According to r2SCAN, In3Al3P5As (#25) has a unit-cell edge length a of 4.036 Å, a unit-cell edge length b of 4.036 Å and a unit cell dimension c of 17.18 Å.
According to HSE06, F substituting for O (site 3 of 3) in MgY2HfO6 (P21/c) (1 in 24) has a unit-cell edge length a of 5.429 Å, a unit-cell edge length b of 5.625 Å, a unit cell dimension c of 9.560 Å, an average distance from the dopant site to its 4 nearest neighbors of 2.337 Å and an atomic volume change ΔΩ/Ω0 of 1.068 %.
At the r2SCAN level, Lu4Rh7Ge6 (#229) shows a unit-cell edge length a of 8.258 Å. As measured, Lu4Rh7Ge6 (Im-3m) has a = 8.243 Å (U4Re7Si6 type).
At the r2SCAN level, a Ga atom occupying an Al lattice site in AgCuAl2S4 (#121) (1-in-8 replacement) shows a unit-cell edge length a of 5.309 Å, a unit cell dimension c of 11.20 Å, an average distance from the dopant site to its 4 nearest neighbors of 2.307 Å and an atomic volume change ΔΩ/Ω0 of 0.181 %.
At the r2SCAN level, Cs2AuCdO (#2) shows a unit-cell edge length a of 4.890 Å, a unit-cell edge length b of 7.473 Å and a unit cell dimension c of 8.960 Å.
At the r2SCAN level, an I atom occupying a S lattice site in Pb7S2Se5 (#12) (1-in-6 replacement) shows a unit-cell edge length a of 7.516 Å, a unit-cell edge length b of 4.381 Å, a unit cell dimension c of 24.98 Å, an average distance from the dopant site to its 6 nearest neighbors of 3.328 Å and an atomic volume change ΔΩ/Ω0 of 2.118 %.
According to PBEsol, a Mn atom occupying a Co lattice site (site 3 of 3) in Co5CuAl6 (#65) (20% Mn doping) has a unit-cell edge length a of 3.997 Å, a unit-cell edge length b of 11.99 Å, a unit cell dimension c of 5.808 Å, an average distance from the dopant site to its 8 nearest neighbors of 2.479 Å and an atomic volume change ΔΩ/Ω0 of 0.738 %.
At the r2SCAN level, Zr3MoRu2Si3 (#38) shows a unit-cell edge length a of 3.500 Å, a unit-cell edge length b of 11.88 Å, a unit cell dimension c of 6.968 Å, a crystallographic density Dx of 7.519 g cm⁻³, a mean nearest-neighbour distance of 2.580 Å and a minimum nearest-neighbour distance of 2.438 Å.
At the r²SCAN+D3(BJ) level, BiSF (#156) shows a unit-cell edge length a of 4.009 Å, a crystallographic density Dx of 7.160 g cm⁻³ and a mean nearest-neighbour distance of 2.531 Å.
According to HSE06, Li3YAs2 (#164) has a unit-cell edge length a of 4.214 Å, a unit cell dimension c of 6.764 Å, a crystallographic density Dx of 4.144 g cm⁻³, a mean nearest-neighbour distance of 2.618 Å and a minimum nearest-neighbour distance of 2.529 Å.
At the r2SCAN level, ordered TiTa0.5Nb0.5C2 (#25) shows a unit-cell edge length a of 3.116 Å, a unit-cell edge length b of 4.409 Å and a unit cell dimension c of 6.220 Å.
According to r2SCAN, Ta substituting for Zr (site 2 of 3) in Hf5Zr3C8 (P3m1) (1 in 9) has a unit-cell edge length a of 3.322 Å, a unit cell dimension c of 21.05 Å, an average distance from the dopant site to its 6 nearest neighbors of 2.273 Å and an atomic volume change ΔΩ/Ω0 of -0.716 %.
At the HSE06 level, Lu2ZnO4 (#12) shows a unit-cell edge length a of 13.24 Å, a unit-cell edge length b of 3.461 Å and a unit cell dimension c of 9.653 Å.
At the r2SCAN level, TaPd (#123) shows a unit-cell edge length a of 2.798 Å and a unit cell dimension c of 4.098 Å.
According to HSE06+D3, Sn3S5Se (#157) has a unit-cell edge length a of 6.365 Å, a unit cell dimension c of 6.149 Å, a crystallographic density Dx of 4.582 g cm⁻³, a mean nearest-neighbour distance of 2.567 Å and an average layer spacing d_avg of 6.149 Å.
At the r2SCAN level, W substituting for Cu in stannite Cu2CdSiTe4 (I-42m) (25% W) shows a unit-cell edge length a of 6.188 Å, a unit cell dimension c of 12.14 Å, an average distance from the dopant site to its 4 nearest neighbors of 2.604 Å and an atomic volume change ΔΩ/Ω0 of 3.809 %.